{"compound": "polar Pca2₁ phase of Hf₀.₅Zr₀.₅O₂ with 6.25 cat.% Er and compensating vacancies on 1.56% of O sites", "system": "mechanically free, single Hf₁₅Zr₁₅Er₂O₆₃ SQS, monodomain, long axis as 1, polarization as 3, sign of P taken from the fluorite reference", "method": "LDA", "remark": "not checked against measurements", "piezoelectric tensor component e33 [C/m²]": -1.50, "piezoelectric tensor component e31 [C/m²]": -0.89, "piezoelectric tensor component e32 [C/m²]": -1.45, "piezoelectric tensor component e15 [C/m²]": -0.10, "piezoelectric tensor component e24 [C/m²]": 0.72}
{"compound": "amorphous Ta₂O₅ film surface with an areal OH density of 4.7/nm²", "system": "reaction O-H* + Ru(EtCp)2 → O-Ru(EtCp)* + EtCpH (Ru(EtCp)2 = bis(ethylcyclopentadienyl)ruthenium) at a full inhibitor layer of acetylacetone (enol) (bound by Hacac + OH* → C5H7O2* + H2O; 3.1 per nm²), 10 Pa gas pressure, 1.27 nm² cell", "method": "transition-state theory on rev-vdW-DF2//r2SCAN+rVV10", "remark": "not checked against measurements; crowded by its periodic images; no saddle was found; one patch of a glass that a learned potential made; the products lie above the transition state; the slab has a lower form; with estimated vibrations", "log10(net TOF / s⁻¹) at 150 °C, without competing reactions": -16.2, "log10(net TOF / s⁻¹) at 250 °C, without competing reactions": -13.5, "log10(net TOF / s⁻¹) at 350 °C, without competing reactions": -11.6}
{"compound": "gas-phase dissociative electron attachment e⁻ + As(NMe2)3 → As(NMe2)2⁻ + NMe2", "method": "r2SCAN-D4//ωB97X-D3(BJ)", "remark": "not checked against measurements", "0 K thermochemical limit for the reaction [eV]": 1.39}
{"compound": "amorphous 5:1:6 indium-gallium-zinc oxide", "system": "O atom (bonded to 3 In and 1 Zn at 1.97 to 2.18 Å), no defects, quench #3", "method": "LAK on r2SCAN geometries", "remark": "such values missed their lab check; a learned potential made the glass; the sign means little, as η is near 1", "¹⁷O quadrupole coupling C_Q (eQV_zz/h) [MHz]": -1.40}
{"compound": "brookite TiO₂ alloyed with Hf on the Ti sublattice (1 Hf per 16 formula units)", "system": "relaxed to zero stress", "method": "HSE06 on r2SCAN+rVV10 geometries", "remark": "the same calculation in r2SCAN+rVV10 missed its lab check; these methods wrongly put other TiO2 phases below rutile; the brookite cell's phonons weren't tested", "total-energy difference (this phase minus rutile) [meV per formula unit]": -44.6}
{"compound": "polar Pca2₁ Hf₀.₅Zr₀.₅O₂ with cation-site fractions of 6.25% La and 6.25% Ta", "system": "(001) film, 0% biaxial strain, one Hf₁₄Zr₁₄La₂Ta₂O₆₄ SQS", "method": "LDA", "remark": "not checked against measurements", "mean static dielectric constant at fixed strain": 24.7, "static dielectric constant normal to the film at fixed strain": 25.2, "direction-averaged optical permittivity": 5.38, "static dielectric constant for E ∥ a (long axis), clamped cell": 21.5, "ε22(0), electronic plus ionic, at fixed strain": 27.4, "static dielectric constant parallel to the polarization axis c at constant strain": 25.2}
{"compound": "germanium dangling bond back-bonded to three germanium atoms near the interface of GeO₂ with Ge(001)", "system": "1.5 Å into the Ge from interface 2, total charge 0, reaction: Ge• + H2 → Ge-H + H", "method": "LC-ωPBE", "remark": "one path at one site in one model; the released atom ends up bonded, not free; not checked against measurements", "ETS − E(DB⁰) − E(H₂, gas) [eV]": 1.35, "energy of the final state with respect to the neutral dangling bond plus free H₂ [eV]": 1.00, "ΔE(∞), reactants and products each at infinite separation [eV]": 1.22}
{"compound": "O vacancy with 2 added H near the a-SiO₂/a-InGaZnO₄ interface (model 2)", "system": "depth in a-InGaZnO₄ = 1.2 Å, relative to interface 1", "method": "HISS", "remark": "one site in one model; the defect moves or rebonds away from this site; a nearby site is lower; a lower structure may be missing; the passivant doesn't stay bonded at the defect; an unsure charge correction; not checked against measurements", "passivation energy gain relative to 2 free H atoms (positive = bound), for the Fermi level at EV in a-InGaZnO₄ [eV]": 11.99, "−ΔE for the capture of 2 free H atoms, EF at midgap of a-InGaZnO₄ [eV]": 8.44}
{"compound": "Ba-doped SrTiO₃ perovskite (1 Ba replacing Sr per 4 f.u.)", "system": "(001) film at -3% biaxial strain, space group Cmm2, pseudocubic axes a ≤ b", "method": "PBEsol", "remark": "not checked against measurements; for one orientation of the dopants", "length of lattice vector a [Å]": 3.800, "b lattice parameter [Å]": 3.800, "unit cell parameter c [Å]": 4.076, "V/f.u. [Å3]": 58.86, "mean octahedron–anion–octahedron bond angle [°]": 169.6}
{"compound": "bixbyite In2O3", "space_group": "Ia-3", "system": "interstitial H next to interstitial O, charge 0, spin 1/2, about C1 symmetry, nucleus: In with 6 O at 2.17 to 2.24 Å, 2.64 Å from the atom with the most spin", "method": "HSE06", "remark": "this charge is never the stable one; the isotropic part lacks core polarization", "Fermi contact hyperfine parameter a of ¹¹⁵In [MHz]": -49.9, "¹¹⁵In anisotropic HF coupling A_aniso (A∥ = A_iso + 2A_aniso) [MHz]": -1.89}
{"compound": "overlayer of NH₂ on Si-terminated TiSi(210) (b < c < a setting)", "system": "supercell area of 0.97 nm²", "method": "RPBE//rev-vdW-DF2", "remark": "not checked against measurements; lies above a mixture of thinner and denser layers in rev-vdW-DF2", "ΔEf per adsorbate at 10.3 nm^-2 vs. NH₃(g) and H₂(g), mean [eV]": 0.26}
{"compound": "t-HfO₂:Ca (P42/nmc) with 3.12% Ca on the cation sublattice and 1.56% charge-compensating V_O on the O sublattice", "system": "film constrained in plane to the (111) net of the polar phase, biaxially strained by -3%, own lowest-energy orientation, alloy modeled by one Hf₃₁CaO₆₃ SQS", "method": "r2SCAN+rVV10", "remark": "the tetragonal cell is distorted, and is tetragonal only on average", "mean atomic charge of Ca from Bader analysis [e]": 1.58, "mean atomic charge of Hf from Bader analysis [e]": 2.72, "mean atomic charge of O from Bader analysis [e]": -1.36}
{"compound": "amorphous 1:3:6 indium-gallium-zinc oxide", "system": "Zn atom (bonded to 4 O; 2.97 Å from the defect) at an O vacancy holding two H (charge +2; as one H on metal and a hydroxyl; the missing O was bonded to 1 In, 1 Ga and 2 Zn; nearest metals Ga at 1.9 Å, Zn at 2.0 Å, Zn at 2.2 Å, In at 3.1 Å and Ga at 3.5 Å)", "method": "r²SCAN", "remark": "such values missed their lab check; a learned potential made the glass; the sign means little, as η is near 1", "nuclear quadrupole coupling constant C_Q of ⁶⁷Zn [MHz]": 27.5, "EFG asymmetry parameter η": 0.95}
{"compound": "5-layer stack of WSe2 in AbA CaC AbA BcB CaC stacking", "system": "anion positions in capital letters, lowest atomic plane first", "method": "r2SCAN+rVV10", "remark": "not checked against measurements", "binding energy per interface between layers [meV/Å²]": 21.88}
{"compound": "substitutional Ge impurity at a lattice site 2.3 Å beneath the (101̄1) surface of Ru", "method": "rev-vdW-DF2", "remark": "this method missed its lab check on pure metals", "formation energy of substitutional Ge on the Ru site (referenced to the elemental solids) [eV]": 0.46, "E_seg (vs. equivalent site 4.4 Å deep, negative when this site is preferred) [eV]": 0.18}
{"compound": "dissociative electron attachment to gas-phase AlCl₂(NH₂) forming NH₂⁻ and AlCl₂", "method": "CCSD(T)//ωB97X-D3(BJ)", "remark": "not checked against measurements", "0 K thermochemical limit for the reaction [eV]": 3.88}
{"compound": "RuAl", "space_group": "Pm-3m", "system": "free-standing 1.9 nm thick (110) film, 9 atomic layers, with 7.9 H atoms/nm² adsorbed in an ordered layer on the top face", "method": "PBEsol on rescaled r2SCAN geometries", "remark": "this method missed its lab check on elements' work functions", "electron work function W, mean of the top and bottom sides [eV]": 4.91}
{"compound": "clean W(110)", "system": "MoCl5 adsorbed on a full inhibitor layer of ethanol (bound by EtOH → C2H5O* + ½ H2; 6.7 per nm²), 10 Pa gas pressure, 1.48 nm² cell", "method": "transition-state theory on rev-vdW-DF2//r2SCAN+rVV10", "remark": "not checked against measurements; each molecule is taken to wait as the bound ion; the adsorbed precursor is ionized, so this holds only at about one per cell; with estimated vibrations", "log10 θeq of the intact molecule at 400 °C, neglecting reactions": -1.2}
{"compound": "splitting of the BF₂-OSi(OH)₃ cluster (borosilicate glass model) at its B-O linkage by F⁻ in aqueous medium", "system": "associative pathway, 3 additional explicit waters, etchant concentration 1 mol/L", "method": "DLPNO-CCSD(T)/CBS//B3LYP-D4 plus ωB97M-V/SMD solvation", "remark": "this method missed its lab check; no saddle was found, so a constrained structure stands in for it; in ωB97M-V/SMD it lies below a neighboring minimum, so is no barrier from that side", "G(TS1) − G(separated reactants) for B–O formation at 25 °C [kJ/mol]": 14.2}
{"compound": "beta-gallium sesquioxide", "space_group": "C2/m, no. 12", "system": "Pt interstitial, in the lowest-lying minimum on its diffusion path", "method": "PBEsol", "remark": "a rival form or path lies close; not checked against measurements", "min eig(Pij), elastic dipole tensor, q = +2, EF − E_VBM = 0 (positive for expansion) [eV]": 9.4, "middle of the three eigenvalues of the elastic dipole P, charge state q = +2, Fermi level pinned at the VBM, P > 0 for expansion [eV]": 21.3, "maximum eigenvalue of the elastic dipole tensor Pij for q = +2 and EF = E_VBM (positive = expansive) [eV]": 28.6}
{"compound": "the aqueous cleavage of the Si-C bond of Si(OH)3-C2H5 (a cluster model of a low-k film, as made or after a plasma) by HF", "system": "3 further explicit waters, etchant at 1 mol/L, associative path", "method": "ωB97M-V/SMD//B3LYP-D4", "remark": "this method missed its lab check", "Gibbs energy change ΔG for forming the prereaction complex from the separated reactants at 25 °C [kJ/mol]": 21.6, "ΔG at 25 °C from the separated reactants to the first transition state (Si–F bond formation with hydrogen transfer) [kJ/mol]": 75.0, "Gibbs free energy change for forming the intermediate adduct from the separated reactants at 25 °C [kJ/mol]": 64.9, "G(TS2) − ΣG(isolated reactants) for Si–C bond breaking with H transfer at 25 °C [kJ/mol]": 161.6, "free energy of the product complex with respect to the isolated reactants at 25 °C [kJ/mol]": -100.4}
{"compound": "BAs (boron monoarsenide)", "space_group": "F4̄3m, no. 216", "system": "Bi substituting for As at the (111) coherent twin boundary, twinned by rotation, not reflection, net charge 0", "method": "PBEsol on rescaled r2SCAN geometries (VASP)", "remark": "not checked against measurements", "E_seg at the site nearest the fault plane, negative for binding [eV]": -0.095}
{"compound": "gaseous IrHF3⁻", "system": "triplet, anion of: trifluorohydridoiridium", "method": "ωB97X-D3(BJ)", "largest F–Ir–H bond angle [°]": 180}
{"compound": "amorphous 2:1:1 indium-gallium-zinc oxide", "system": "O atom (bonded to 2 In and 1 Zn; 3.26 Å from the defect) at an O vacancy holding two H (charge 0; as two H on metals; the missing O was bonded to 4 In; nearest metals In at 1.9 Å, In at 2.4 Å, In at 2.6 Å, In at 3.5 Å and In at 3.6 Å)", "method": "HSE06 on r2SCAN geometries", "remark": "such values missed their lab check; a learned potential made the glass; includes a lasting rearrangement of the glass", "¹⁷O quadrupole coupling C_Q (eQV_zz/h) [MHz]": -3.94}
{"compound": "gas-phase dissociative electron attachment e⁻ + SiMe2(SMe) → SiMe(SMe) + CH3⁻", "method": "B2GP-PLYP-D3(BJ)//ωB97X-D3(BJ)", "remark": "not checked against measurements", "0 K thermochemical limit for the reaction [eV]": 2.18}
{"compound": "perfect crystal of C11b WSi2", "system": "0 K tensile loading normal to (101), laterally clamped and unsheared, slip excluded by the minimal cell, tension-positive convention", "method": "RPBE", "normal stress at 0% elongation [GPa]": 0.2, "normal stress at 3% elongation [GPa]": 11.9, "normal stress at 6% elongation [GPa]": 21.1, "normal stress at 9% elongation [GPa]": 28.0, "normal stress at 12% elongation [GPa]": 32.9, "normal stress at 15% elongation [GPa]": 36.4}
{"compound": "Y₂O₃ glass", "system": "reaction Y-O + H2O → Y-OH + H-O of one molecule with one Y-O bond, at one 2.27 Å bond picked for a low product and as typical, with the attacked Y bonded to 7 O, and the leaving O to 4 Y at angles of 93°, 123° and 133° to the bond, at the transition state", "method": "r2SCAN+rVV10", "remark": "a learned potential made the glass; other bonds change too; the attacked bond doesn't fully break", "attacked-Y Bader charge [e]": 2.24, "net Bader charge on the departing O [e]": -1.43, "net atomic charge of the molecule's O from Bader analysis [e]": -1.37, "transferred-H Bader charge [e]": 0.60}
{"compound": "noncentrosymmetric orthorhombic Pca2₁ polymorph of HfO₂", "system": "(011) film, biaxial strain ε = -2%, uniform switching, spacer layer becoming polar and polar layer becoming spacer", "method": "LDA", "remark": "not checked against measurements", "polarization switching barrier [meV per formula unit]": 67.9, "½ΔP on switching, c-axis component [μC cm⁻²]": 60.5}
{"compound": "isolated neutral C–Kr atom pair", "system": "energies in the center-of-mass system, collision at zero impact parameter, lowest state found", "method": "scalar-relativistic ωB97M-V", "remark": "not checked against measurements", "r_min(E = 1000 eV) [Å]": 0.3862, "r_min(E = 3000 eV) [Å]": 0.2378}
{"compound": "amorphous indium gallium oxide with an atomic In:Ga ratio of 1:5", "system": "O atom (neighbours Ga at 1.84 Å (which has 5 O), Ga at 1.88 Å (5 O), Ga at 1.95 Å (4 O); 2.47 Å from the defect) at an O vacancy holding one H (charge -1; as H on metal; the missing O was bonded to 3 Ga; nearest metals Ga at 2.1 Å, Ga at 2.2 Å, Ga at 2.3 Å, Ga at 3.1 Å and Ga at 3.7 Å)", "method": "r²SCAN", "remark": "such values missed their lab check; a learned potential made the glass; metals trap two of the electrons, and in HSE06 such forms are almost never as stable as charge +1; includes a lasting rearrangement of the glass", "¹⁷O quadrupole coupling C_Q (eQV_zz/h) [MHz]": 6.03, "EFG asymmetry parameter η": 0.14}
{"compound": "thermal ALD of CuAl2 on Al-terminated θ-CuAl2(001) from Cu(P(CH3)3)(acac), then Al(N(CH3)2)3, then H2", "system": "doses: 10 Pa for 2 s then 100 Pa for 10 s then 100 Pa for 10 s, with 5 s purges, acac: acetylacetonate", "method": "a mean-field microkinetic model on optB88-vdW//rev-vdW-DF2 (worse than guessing on published processes)", "remark": "this model missed its lab check; the precursor already loosens a ligand as it lands; the model has no sink for the precursor's carbon, so any that stays limits growth; saturation is unsure, as dense layers rebuild the surface; no growth of CuAl2, with solid Al2O3 favoured; that may be false, as this functional puts deposition too far uphill; not yet steady", "net GPC (Al, 400 °C) [atoms/nm²]": 0.029, "net GPC (Cu, 400 °C) [atoms/nm²]": 0.00}
{"compound": "reaction cyclo[C(CH3)(NCH3)N(CH3)Si]* → SiN(C(CH3)(NCH3))(CH3)* on Ir(111)", "method": "harmonic transition-state theory on rev-vdW-DF2", "remark": "this method missed its lab check on barriers", "log10 of the forward rate coefficient in s⁻¹ at 200 °C": 8.3, "log10 of the forward rate coefficient in s⁻¹ at 300 °C": 9.0, "log10 of the forward rate coefficient in s⁻¹ at 400 °C": 9.6, "log₁₀ of the backward rate constant kb (s⁻¹) at 300 °C": 7.1}